[HSE06] Cu3F2O2(010) slab [P21/c, #14], 6.0 Å film: mean nearest-neighbour (NN) spacing = 1.877 angstrom, height difference between the highest and lowest nuclei in the film = 4.674 angstrom, shortest interatomic distance = 1.800 angstrom
[r2SCAN] CuLuSi(11-20) slab [P63/mmc, #194], 8.1 Å film: mean nearest-neighbour (NN) spacing = 2.482 angstrom, height difference between the highest and lowest nuclei in the film = 6.162 angstrom, shortest interatomic distance = 2.300 angstrom
[HSE06] CsAlSe2 [Ama2], (110) surface, 8.3 Å film: mean nearest-neighbour (NN) spacing = 2.607 angstrom, height difference between the highest and lowest nuclei in the film = 7.572 angstrom, shortest interatomic distance = 2.202 angstrom
[HSE06+D3] beta-copper iodide [P-3m1, #164], atomically thin sheet, 2 layers: mean nearest-neighbour (NN) spacing = 2.627 angstrom, thickness t measured between outermost atomic centres = 11.08 angstrom, average interlayer spacing = 7.326 angstrom
[r2SCAN] ordered ScSe0.5S0.5(11-20) slab [R3m, #160], 9.1 Å film: mean nearest-neighbour (NN) spacing = 2.539 angstrom, height difference between the highest and lowest nuclei in the film = 7.744 angstrom, shortest interatomic distance = 2.435 angstrom
[r2SCAN] RbCuO2 [C2/c], (100) surface, 9.6 Å film: mean nearest-neighbour (NN) spacing = 2.073 angstrom, height difference between the highest and lowest nuclei in the film = 8.555 angstrom, shortest interatomic distance = 1.817 angstrom
[HSE06] Cl2Cs2F4Rh(100) slab [I4/mmm, #139], 10.4 Å film: mean nearest-neighbour (NN) spacing = 2.302 angstrom, height difference between the highest and lowest nuclei in the film = 9.520 angstrom, shortest interatomic distance = 1.887 angstrom
[HSE06+D3] BiSBr (bismuth sulfobromide) [P21/m, #11], atomically thin sheet, 2 layers: mean nearest-neighbour (NN) spacing = 2.760 angstrom, thickness t measured between outermost atomic centres = 9.852 angstrom, average interlayer spacing = 6.373 angstrom